Within transition-state theory on ωB97M-V//r2SCAN+rVV10 with a CCSD(T) cluster correction, the reaction Ge-H* + SiH2Cl2 → Ge-Cl* + SiH3Cl (ligand's swap with surface hydrogen) on H-terminated Ge(100)-(2×1) with one H per dimer atom (1.28 nm² cell) (remark: not checked against measurements) is found to have a log10 of the rate of crossing the barrier in s⁻¹ (from the gas at 1 Torr, per free site, 100 °C) of -16.6, a log10 of the rate of crossing the barrier in s⁻¹ (from the gas at 1 Torr, per free site, 200 °C) of -12.7, a log10 of the rate of crossing the barrier in s⁻¹ (from the gas at 1 Torr, per free site, 300 °C) of -10.1, a log10 of the rate of crossing the barrier in s⁻¹ (from the gas at 1 Torr, per free site, 400 °C) of -8.3, a log10 of the rate constant of crossing the barrier in s⁻¹ (from the adsorbed state, 100 °C) of -9.6 and a log10 of the rate constant of crossing the barrier in s⁻¹ (from the adsorbed state, 200 °C) of -5.0. The reaction N-H* + WF6 → N-WF5* + HF (first ligand exchange) on (101) face of α-cristobalite (SiO2) bearing 4.9 NH2 per square nanometre (1.63 nm² cell) was studied in transition-state theory on HSE06-D3(BJ)//r2SCAN+rVV10 (remark: r2SCAN+rVV10 missed its lab check on barriers; the products lie above the transition state; the surface is metastable, as it has a lower form), where its log10 of the rate of crossing the barrier in s⁻¹ (from the gas at 1 Torr, per free site, 100 °C) equals 1.7, its log10 of the rate of crossing the barrier in s⁻¹ (from the gas at 1 Torr, per free site, 200 °C) equals 1.2, its log10 of the rate of crossing the barrier in s⁻¹ (from the gas at 1 Torr, per free site, 300 °C) equals 1.0, its log10 of the rate of crossing the barrier in s⁻¹ (from the gas at 1 Torr, per free site, 400 °C) equals 0.8, its log10 of the rate constant of crossing the barrier in s⁻¹ (from the adsorbed state, 100 °C) equals 3.7 and its log10 of the rate constant of crossing the barrier in s⁻¹ (from the adsorbed state, 200 °C) equals 5.6. The etch step (*Si)2(*SiF)SiF + Cl2(g) → (*Si)2SiClF + *SiClF (Cl2 breaking the Si-Si dimer bond) on F-terminated Si(100)-(2×1) (one F per dimer atom) (1.18 nm² cell) was studied in transition-state theory on RPBE//r2SCAN+rVV10 (remark: r2SCAN+rVV10 missed its lab check on barriers; a lower path may exist; for an etchant aimed at that atom, though a free one may go elsewhere), where its log10 of the rate of crossing the barrier in s⁻¹ (from the gas at 1 Torr, per free site, 25 °C) equals -10.2, its log10 of the rate of crossing the barrier in s⁻¹ (from the gas at 1 Torr, per free site, 250 °C) equals -4.7 and its log10 of the rate of crossing the barrier in s⁻¹ (from the gas at 1 Torr, per free site, 600 °C) equals -1.7.